Computed values

Task: estimate the SOGGA result for orthorhombic CaCu2SiSe4 in I222.
Answer: heat of formation -0.63 eV/atom

Task: estimate the r²SCAN-L result for MnFe2Co9 in P4/mmm (remark: doubtful: it includes the strain energy of another functional's geometry).
Answer: heat of formation 0.03 eV/atom

Task: estimate the r²SCAN+D3(BJ) result for monoclinic HfZr2S3Se3 in Cm.
Answer: heat of formation -1.72 eV/atom

Task: estimate the optB88-vdW result for ZrV4Ru5 in P4/mmm (remark: doubtful: it includes the strain energy of another functional's geometry).
Answer: heat of formation -0.32 eV/atom

Task: estimate the PET-OMat-S (machine-learned potential) result for Y2CuTe in Cmcm.
Answer: heat of formation -0.78 eV/atom

Q: What does r²SCAN give for monoclinic Ca4Mg2Co3Rh in C2?
A: The heat of formation is 0.05 eV/atom.

Q: What does HSE06 give for rhombohedral CdAl4Sb4S in R3m?
A: The heat of formation is -0.39 eV/atom.

Task: estimate the MACE-MPA-0 (machine-learned potential) result for orthorhombic SrPd2Al in Pmmn.
Answer: heat of formation -0.76 eV/atom

Task: estimate the GGA-PBEsol result for hexagonal Ta4AuSiC2 in P-6m2.
Answer: heat of formation -0.55 eV/atom

Q: What does r²SCAN give for hexagonal Zr3O in P6_322?
A: The heat of formation is -1.52 eV/atom.

Task: estimate the GGA-PBEsol result for V4Fe3CoPt2Ni6 in C2.
Answer: heat of formation -0.19 eV/atom

Q: What does LAK give for triclinic AlBiV2O8 in P-1 (remark: doubtful: it includes the strain energy of another functional's geometry)?
A: The heat of formation is -2.49 eV/atom.

Task: estimate the PET-MAD-S 1.6 (machine-learned potential) result for triclinic TaNb2MoAs4 in P1.
Answer: heat of formation -0.62 eV/atom

Q: What does SCAN+rVV10 give for D023 MgAg3 (remark: doubtful: it includes the strain energy of another functional's geometry)?
A: The heat of formation is -0.16 eV/atom.

Task: estimate the BLYP result for monoclinic CsKLi2Cd2O4 in Cm.
Answer: heat of formation -1.45 eV/atom

Task: estimate the r²SCAN result for Nb2Co3Ir3 in Fmmm.
Answer: heat of formation -0.33 eV/atom

Q: What does MS0 give for ZnMoO4 in C2/c (remark: doubtful: it includes the strain energy of another functional's geometry)?
A: The heat of formation is -1.83 eV/atom.
Experimentally, ZnMoO4 (P-1) has a formation enthalpy of -1139.7 kJ/mol.

Q: What does GGA-PBEsol give for Mg5Bi in P-62m?
A: The heat of formation is -0.04 eV/atom.

Q: What does OFR2 give for hexagonal ZrCoZn in P-62m (remark: doubtful: it includes the strain energy of another functional's geometry)?
A: The heat of formation is -0.32 eV/atom.

Task: estimate the PET-OMat-S (machine-learned potential) result for cubic Ta4CoRu7Al4 in P-43m.
Answer: heat of formation -0.68 eV/atom

Task: estimate the GGA-PBEsol result for orthorhombic Hf3Ir3Co3Al2In in Imm2.
Answer: heat of formation -0.66 eV/atom

Task: estimate the HSE06 result for tetragonal CrCo5Al4 in P4/mmm (remark: doubtful: it includes the strain energy of another functional's geometry).
Answer: heat of formation -0.31 eV/atom

Task: estimate the rSCAN result for triclinic Na2AgAuPb2Se4 in P-1 (remark: doubtful: it includes the strain energy of another functional's geometry).
Answer: heat of formation -0.65 eV/atom

Q: What does RPA@PBEsol give for cubic Mn4AlZn3 in Im-3m (remark: doubtful: it includes the strain energy of another functional's geometry)?
A: The heat of formation is -0.03 eV/atom.